Computed values

| Crystal | Symmetry | System | Theory | Result | expt. |
|---|---|---|---|---|---|
| monoclinic intermetallic Mn7Ru3 | P2_1 | - | r2SCAN meta-GGA | net magnetic moment 0.29 μB/atom | - |
| hexagonal diyttrium dioxide sulfide | - | - | r2SCAN meta-GGA | electronic permittivity by r2SCAN 4.73 | - |
| Li2GeTe3 | Imm2 | - | r²SCAN+rVV10 | density 4.37 g/cm³; energy above competing phases 46 meV/atom; cohesive energy 3.04 eV/atom | - |
| orthorhombic Ba2MgP2 (barium magnesium phosphide) | Cmc2_1 | (130) surface | the study of adsorption in HSE06+D4 (starting from r²SCAN+rVV10's structures) | adsorption energy of H by HSE06+D4 0.40 eV | - |
| Ba5Bi2O2 | P4/mmm | - | HSE06 hybrid DFT | computed band gap 0.71 eV | - |
| cubic perovskite strontium cobaltate | Pm-3m | - | a learned potential, on slabs that it relaxed and DFT didn't | mean surface energy of the equilibrium shape, from slabs that a learned potential relaxed and DFT didn't 0.984 J/m²; share of the equilibrium shape on its main form of face, from slabs that a learned potential relaxed and DFT didn't 82 %; flatness of the equilibrium shape, from slabs that a learned potential relaxed and DFT didn't 1; elongation of the equilibrium shape, from slabs that a learned potential relaxed and DFT didn't 1; sphericity of the equilibrium shape, from slabs that a learned potential relaxed and DFT didn't 0.96 | - |
| monoclinic SbSe2 | C2/m | - | r²SCAN+D4 | barrier to sliding 1.93 meV/Å²; barrier to sliding, at the harder gap if there are two 1.93 meV/Å² | - |
| rhombohedral ordered CdTe0.25S0.75 | R3m | - | G₀W₀@r²SCAN | computed band gap by G0W0 0.94 eV | - |
| orthorhombic intermetallic Ru5Rh7 | Amm2 | - | r²SCAN+rVV10 | volume 13.5 Å³/atom | - |
| α-silver gallate | - | - | r2SCAN meta-GGA | shear modulus 49 GPa; Young's modulus 133 GPa | - |
| orthorhombic Ag2GeTeS2 | Imm2 | - | HSE06 hybrid DFT | computed least direct gap 0.98 eV; computed band gap with spin-orbit coupling 0.96 eV | - |
| rock salt baria | - | - | r²SCAN+rVV10 | bulk modulus 79 GPa | bulk modulus = 66.2 GPa (halite, isothermal) |
| monoclinic NiWO4 (nickel tungsten oxide) | P2/c | - | r2SCAN meta-GGA | density 8.00 g/cm³; energy above competing phases -60 meV/atom | - |
| cubic Ca3MgO4 (calcium magnesium oxide) | Pm-3m | - | r2SCAN meta-GGA | formation energy -3.04 eV/atom | - |
| monoclinic KV5Se8 (potassium vanadium selenide) | Cm | - | r²SCAN+rVV10 | volume 20.8 Å³/atom | - |
| orthorhombic K2Cu2Te5 (potassium copper telluride) | Cmcm | - | r²SCAN+rVV10 | bulk modulus 28 GPa | - |